Computed values

formula	case	functional	remark	result
corundum (Al2O3)	nitrogen–nitrogen complex (N_{O}–N_{O}), charge +1, spin 1/2, about C1 symmetry, nucleus: Al with 5 O at 1.84 to 1.99 Å and 1 N at 1.93 Å, 1.93 Å from the atom with the most spin	HSE	the sign means little, as η is near 1	²⁷Al CQ -4.77 MHz; asymmetry parameter of the electric-field-gradient (EFG) tensor 0.94
AlN	oxygen–vacancy complex (O_{N}–V_{Al}), charge -1, spin 1/2, about C1 symmetry, nucleus: Al with 4 N at 1.87 to 1.89 Å, 1.88 Å from the atom with the most spin	r²SCAN on HSE06 geometries	the sign means little, as η is near 1	²⁷Al CQ 3.24 MHz
baddeleyite-type HfO2	aluminum–nitrogen complex (Al_{Hf}–N_{O}), charge +1, spin 1/2, on the O site with 3 Hf at a mean 2.08 Å, about C1 symmetry, nucleus: Al with 4 O at 1.86 to 1.89 Å and 1 N at 1.88 Å, part of the defect, 1.88 Å from the atom with the most spin	HSE	this charge is never the stable one	²⁷Al CQ -10.8 MHz; asymmetry parameter of the electric-field-gradient (EFG) tensor 0.59; spin density integrated over the atom's Voronoi cell -0.002 electrons; s contribution to the site's PAW-sphere spin magnetisation -0.003 electrons; integrated p spin density inside the atomic PAW sphere -0.004 electrons; Nd↑ − Nd↓ in the atom's PAW sphere 0.001 electrons
Si	aluminum–cobalt complex (Al_{Si}–Co_{i}), charge 0, spin 1, about C3v symmetry, nucleus: Al with 4 Si at 2.38 to 2.47 Å and 1 Co at 2.42 Å, part of the defect, 2.42 Å from the atom with the most spin	HSE	-	²⁷Al CQ -10.6 MHz; asymmetry parameter of the electric-field-gradient (EFG) tensor 0.00; spin density integrated over the atom's Voronoi cell 0.046 electrons; s contribution to the site's PAW-sphere spin magnetisation 0.001 electrons; integrated p spin density inside the atomic PAW sphere 0.018 electrons; Nd↑ − Nd↓ in the atom's PAW sphere -0.002 electrons